{"compound": "HgZnSSe", "space_group": "R3m", "method": "PET-MAD-S 1.6+D3(BJ) (machine-learned potential)", "bulk modulus K [GPa]": 59}
{"compound": "Cs2CaCd2S4", "space_group": "C2/m", "method": "PET-OMAD-S (machine-learned potential)", "bulk modulus K [GPa]": 28}
{"compound": "Ba6Mo3O14", "space_group": "P3", "method": "SevenNet-l3i5 (machine-learned potential)", "bulk modulus K [GPa]": 39}
{"compound": "IrPd3Ge2Si2", "space_group": "P4mm", "method": "PET-OMat-S (machine-learned potential)", "bulk modulus K [GPa]": 147}
{"compound": "AlCu5", "space_group": "P2/m", "method": "SevenNet-l3i5 (machine-learned potential)", "bulk modulus K [GPa]": 141}
{"compound": "Pd2PTe3", "space_group": "P-3m1", "method": "PBEsol", "bulk modulus K [GPa]": 60}
{"compound": "Hf7AlN2", "space_group": "Fm-3m", "method": "LDA", "bulk modulus K [GPa]": 175}
{"compound": "L10 MnAl", "method": "HSE06", "remark": "doubtful", "bulk modulus K [GPa]": 71}
{"compound": "cubic ZrO2", "space_group": "Fm-3m", "measured": "ZrO2 (cubic, Fm-3m): bulk modulus 239 GPa (film, nanostructure, nanocrystalline, 5-10 nm grains, stabilizer-free, derived from indentation, nanoindentation)", "method": "r²SCAN", "bulk modulus K [GPa]": 257}
{"compound": "MgMnCoPt", "space_group": "F-43m", "system": "on the lattice of MgMnRhPt", "method": "r²SCAN", "bulk modulus K [GPa]": 91}
{"compound": "Co2CuAl4", "space_group": "C2/m", "method": "PBEsol", "bulk modulus K [GPa]": 118}
{"compound": "Cu5AgSe", "space_group": "P4/mmm", "method": "PBEsol", "bulk modulus K [GPa]": 123}
{"compound": "Al3MoRu2", "space_group": "P4/mmm", "method": "SevenNet-0 (machine-learned potential)", "bulk modulus K [GPa]": 173}
{"compound": "Zr12Al5TlN6", "space_group": "P-62m", "method": "PET-OMat-S (machine-learned potential)", "bulk modulus K [GPa]": 128}
{"compound": "EuPtAl2", "space_group": "Cmcm", "method": "MACE-MPA-0 (machine-learned potential)", "bulk modulus K [GPa]": 73}
{"compound": "LiHg2TlSe4", "space_group": "I-42m", "method": "PBEsol", "bulk modulus K [GPa]": 38}
{"compound": "WRu4", "space_group": "I4/m", "method": "SevenNet-l3i5 (machine-learned potential)", "bulk modulus K [GPa]": 293}
{"compound": "InGaBi2", "space_group": "P3m1", "method": "MACE-MPA-0 (machine-learned potential)", "bulk modulus K [GPa]": 34}
{"compound": "BaTaCoO6", "space_group": "P312", "method": "MACE-MPA-0 (machine-learned potential)", "bulk modulus K [GPa]": 87}
{"compound": "NbMn4Mo5", "space_group": "P4/mmm", "method": "PBEsol", "bulk modulus K [GPa]": 223}
{"compound": "TiZnCd2", "space_group": "P4/mmm", "system": "on the lattice of TiZnIn2", "method": "HSE03", "remark": "doubtful", "bulk modulus K [GPa]": 74}
{"compound": "V6RuCo", "space_group": "Pm-3", "method": "PET-OMat-S (machine-learned potential)", "bulk modulus K [GPa]": 211}
{"compound": "ErPdO2", "space_group": "R-3m", "method": "SevenNet-0 (machine-learned potential)", "bulk modulus K [GPa]": 117}
{"compound": "Pd5Au", "space_group": "Cmmm", "method": "MACE-MPA-0 (machine-learned potential)", "bulk modulus K [GPa]": 142}
{"compound": "VRh8", "space_group": "I4/mmm", "method": "GFN1-xTB (tight binding)", "bulk modulus K [GPa]": 190}
{"compound": "W3Ag2Ni", "space_group": "P4/mmm", "method": "PET-OMat-S (machine-learned potential)", "bulk modulus K [GPa]": 197}
{"compound": "TiV6Mn2", "space_group": "C2/m", "method": "r²SCAN", "bulk modulus K [GPa]": 204}
{"compound": "La2PdNiSn2", "space_group": "P-6m2", "method": "PET-OMat-S (machine-learned potential)", "remark": "doubtful: it relaxed to a cell whose proportions differ from the given one's by over 8%", "bulk modulus K [GPa]": 62}
{"compound": "Ta2MnNi", "space_group": "P4/mmm", "method": "PET-OMat-S (machine-learned potential)", "bulk modulus K [GPa]": 218}
{"compound": "CuSn4", "space_group": "P3121", "method": "PBEsol", "bulk modulus K [GPa]": 60}
{"compound": "ZrGe2O6", "space_group": "P-31m", "method": "rigid-ion Morse (force field)", "bulk modulus K [GPa]": 266}
{"compound": "Sr2ZnPAs", "space_group": "Cmc21", "method": "SevenNet-0 (machine-learned potential)", "bulk modulus K [GPa]": 44}